First-principles data

Crystal  Symmetry  System  Method  Remark  Result
gas-phase dissociative ionization e⁻ + AlF3(OMe2) → AlF2(OMe2) + F⁺ + 2 e⁻  -  -  r2SCAN-D4//ωB97X-D3(BJ)  not checked against measurements  0 K thermochemical limit for the reaction 24.51 eV
amorphous 1:1:4 indium-gallium-zinc oxide  -  H atom (of a hydroxyl; nearest O at 0.987 and 1.90 Å; its O has Zn at 2.05 Å (which has 4 O), Zn at 2.05 Å (4 O), Zn at 2.15 Å (4 O)) at interstitial H (charge +1; as a hydroxyl; nearest metals Zn at 2.5 Å, Zn at 2.5 Å, Zn at 2.6 Å, Zn at 2.7 Å and Ga at 3.2 Å)  HSE06 on r2SCAN geometries  such values missed their lab check, which had only other elements; a learned potential made the glass  electric quadrupole coupling constant C_Q of the ²H nucleus 0.233 MHz; asymmetry ηQ of the quadrupole coupling tensor 0.02
an isolated pair of neutral H and In atoms  -  lowest electronic state found, relative to the separate atoms  scalar-relativistic Hartree-Fock  not checked against measurements  interatomic potential energy U(r) at r = 1.2 Å 2.813 eV; interatomic potential energy U(r) at r = 1.3 Å 0.956 eV; interatomic potential energy U(r) at r = 1.4 Å -0.258 eV
V_O–La complex (2 La in place of 2 Hf adjacent to the vacancy) near the HfO2/InGaZnO4 interface (both amorphous)  -  0.0 Å into the amorphous HfO2 from interface 1  HISS  one site in one model; includes a wider rearrangement of the stack; a lower structure may be missing; a hybrid's energy for a metal is a doubtful reference; not checked against measurements  passivation reaction energy (negative if exothermic) exchanging atoms with double hcp La and hcp Hf (Fermi level at mid-gap of amorphous InGaZnO4) 4.60 eV
amorphous 3:1:1 indium-gallium-zinc oxide  -  In atom (bonded to 6 O; 3.06 Å from the defect) at an O vacancy holding one H (charge -1; as H on metal; the missing O was bonded to 3 In; nearest metals In at 1.8 Å, In at 2.0 Å, In at 2.5 Å, Zn at 2.6 Å and In at 3.6 Å)  r²SCAN  not checked against measurements; a learned potential made the glass; metals trap two of the electrons, and in HSE06 such forms are almost never as stable as charge +1; without the cell's charged background, about 0.2 eV higher per unit of positive charge; with the core hole its sign may differ  In 1s BE shift (initial state only) vs. mean In BE of the defect-free film -0.18 eV; In 1s BE shift (initial state only, same atom, defective minus pristine) 0.10 eV
the reaction RhO2* → RhO* + O* on Rh(111)  -  -  harmonic transition-state theory on optB88-vdW//rev-vdW-DF2  the same calculation in rev-vdW-DF2 missed its lab check on barriers  log10(k1/s⁻¹), forward step, T = 200 °C 10.5; log10(k1/s⁻¹), forward step, T = 300 °C 10.9; log10(k1/s⁻¹), forward step, T = 400 °C 11.2; log10 of the backward rate constant in site⁻¹ s⁻¹ at 300 °C and unit coverages 11.9
chlorine-passivated silicon (111) surface  -  reaction SiCl2(g) + Cl* → SiCl3* (insertion in a surface bond) at a surface Si atom, 1.15 nm² cell  transition-state theory on HSE06-D3(BJ)//r2SCAN+rVV10 with a ωB97M-V cluster correction  not checked against measurements  log10(k/s⁻¹) from the adsorbed state at 800 °C 5.6
antipolar orthorhombic (Pbca) HfO2 with Si on 6.25% of the cation sites and uncompensated vacancies on 1.56% of the O sites  -  stress-free, one quasi-random Hf30Si2O63 cell  HSE06 on r2SCAN+rVV10 geometries  not checked against measurements  shift of the highest occupied level from its position in the polar Pca2_1 phase, using anion alignment -1.17 eV; CBO with respect to the polar Pca21 phase, aligned at the anions -0.30 eV
gas-phase dissociation AlH2(OMe)⁺ → AlH(OMe)⁺ + H  -  -  ωB97M-V//ωB97X-D3(BJ)  not checked against measurements  energy of dissociation at 0 K 0.56 eV
LuPdIn  P-62m  -  r²SCAN  not checked against measurements  (ħω_p,a)² 10.8 eV²; ħ²ω_p² (Drude, E ∥ c) 29.7 eV²
amorphous 10:1:1 indium-gallium-zinc oxide  -  In atom (neighbours O at 2.06, 2.10, 2.15, 2.23 and 2.33 Å; nearest metal In at 2.96 Å; 2.34 Å from the defect) at an O vacancy (charge +1; the missing O was bonded to 2 In and 1 Ga; nearest metals Ga at 2.0 Å, In at 2.3 Å, In at 2.7 Å, Zn at 3.6 Å and Ga at 3.8 Å)  r²SCAN  a learned potential made the glass; this form is never the stable one in HSE06  local s spin magnetization inside the PAW sphere 0.015 electrons; np↑ − np↓ within the atomic PAW sphere 0.019 electrons; d-orbital spin population in the atom's PAW sphere 0.006 electrons
gaseous C8H23O4Si4 (SMILES [CH2][Si]1(C)O[Si](C)(C)O[Si](C)(C)O[Si](C)(C)O1)  -  -  ωB97M-V//ωB97X-D3(BJ)  not checked against measurements  adiabatic ionization energy (rearranged cation) 5.20 eV
gas-phase reaction IrH(CO)4 → Ir(CO)4 + H  -  -  a collision-limit estimate on ωB97M(2)//PBE0-D3(BJ) with Lindemann falloff  not checked against measurements  log10 of the upper limit to the rate constant in s⁻¹ at 300 °C in 100 Pa of N2 -12.4
the bcc Mo(110) / 9 atomic planes of O-terminated monoclinic MoO2(010) / bcc Mo(110) junction  -  listed from the bottom up, matched at 12:3:12 surface cells, strained by up to 2.8%, each crystal's close-packed rows turned from the last one's by 12° then 12°  r²SCAN  this method missed its lab check; an idealized interface; a layer is distorted or partly rebuilt; a lower structure may exist  Wad between the MoO2 and the upper Mo 2.55 J/m²
monoclinic HfO2  P21/c  N on O's site, charge +2, spin 1/2, on the O site with 3 Hf at a mean 2.08 Å, about C1 symmetry, nucleus: Hf with 6 O at 2.05 to 2.23 Å and 1 N at 2.24 Å, 2.24 Å from the atom with the most spin  r2SCAN on HSE06 geometries  the isotropic part lacks core polarization  ¹⁷⁷Hf isotropic hyperfine parameter a_iso -18.2 MHz; ¹⁷⁷Hf anisotropic hyperfine parameter b (A∥ = a + 2b) -0.92 MHz
gaseous ZrF4(CO)⁺  -  doublet, in loosely held pieces, cation of: carbonyltetrafluorozirconium  ωB97X-D3(BJ)  DFT may falsely share the charge between the ion's pieces  Hirshfeld charge q(Zr) 1.23 e; minimum Hirshfeld charge on a single F atom -0.20 e; highest q_Hirshfeld among the F atoms -0.03 e; spin population (Hirshfeld) of the zirconium atom 0.02; minimum stockholder (Hirshfeld) spin population at an individual F atom 0.00; max. Hirshfeld spin on any one F atom 0.23
amorphous InGaZnO4 of low density (5.53 g/cm³)  -  In atom (neighbours O at 2.06, 2.10, 2.10, 2.14, 2.20 and 2.56 Å; nearest metal Ga at 3.10 Å; 2.64 Å from the defect) at interstitial H (charge +1; as a hydroxyl; nearest metals In at 2.6 Å, In at 2.6 Å, Ga at 2.8 Å, Zn at 3.1 Å and In at 3.1 Å)  r²SCAN  not checked against measurements; a learned potential made the glass; includes a lasting rearrangement of the glass; without the cell's charged background, about 0.2 eV higher per unit of positive charge; with the core hole its sign may differ  In 1s BE shift (initial state only) vs. mean In BE of the defect-free film -0.38 eV; In 1s BE shift (initial state only, same atom, defective minus pristine) -0.33 eV
Si-Si bond cleavage in Si(SiH3)2(OH)-SiH3 (a cluster model of silicon) by HF2⁻ in aqueous solution  -  6 further explicit waters, etchant at 1 mol/L, an alternative to the lowest path found, associative path  ωB97M-V/C-PCM//B3LYP-D4  this method missed its lab check  Gibbs energy of activation at 25 °C taken as the largest increase from the reactants or any preceding minimum 82.8 kJ/mol
O at an interstitial site in a-Ga2O3  -  at a site where it rests at charge 0 as a peroxide ion, with O bonded to Ga at 1.93 Å, Ga at 1.95 Å, and O bonded to Ga at 1.93 Å  HSE06 (relaxed in HSE06)  a learned potential made the glass; not checked against measurements, and a related check on crystals missed; one site in one model  effective U parameter (correlation energy) -0.42 eV
gaseous HfCl2Br⁻  -  anion of: bromodichlorohafnium  ωB97M-V//ωB97X-D3(BJ)  -  multiplicity of the most stable spin state 1
substrate-free ZrO2 film 5 cation layers thick, cut parallel to the (111) plane of the non-polar Pbcn crystal  -  indexed on a 5.0 × 5.6 × 5.2 Å cell, with 2 × (O replaced by NH) on each face per 48 Å² cell  r2SCAN on r2SCAN+rVV10 geometries  not checked against measurements; the Pbcn crystal isn't quite a minimum; it may have no barrier to the lower form; sensitive to the arrangement of H; only metastable  absolute vacuum-level difference between the two surfaces 0.01 eV
pseudomorphic Cu/Ti(0001)  -  -  rev-vdW-DF2  the same calculation in r2SCAN+rVV10 missed its lab check on wetting; the slab's magnetism may be an artefact  energy per atom to add ML 1, referenced to strain-free bulk metal (negative if wetting) -0.24 eV; energy per atom to add ML 2, referenced to strain-free bulk metal 0.31 eV; energy per atom to add ML 3, referenced to strain-free bulk metal 0.26 eV; Δγ = (EML/sub − E_sub − N E_bulk)/A -0.52 J/m²; first-layer binding energy per atom with respect to isolated gas-phase atoms (positive if bound) 3.84 eV; subsurface burial energy of the first monolayer, per atom (negative if burial is favored) 0.58 eV
EtCOOH adsorbed on bare Ru(0001)  -  coverage 0.99 per nm², intact  rev-vdW-DF2  the same calculation in r2SCAN+rVV10 missed its lab check  adsorption energy E_ads (negative = exothermic) -0.99 eV
ZnS (zinc sulphide)  F-43m  perfect dislocation of 60° character, Burgers vector 1/2⟨110⟩, line along ⟨110⟩, glide plane (111), core structure: glide set, with a 5/7 ring and a single period, dipole array with cores 19 Å apart  HSE06 on r2SCAN geometries  this method missed its lab check  E_HOMO − E_VBM(bulk) over both dislocation cores, with bulk Eg = 3.38 eV 1.56 eV; lowest empty electronic level of the two cores, referenced to the bulk Ev (Eg,bulk = 3.38 eV) 2.73 eV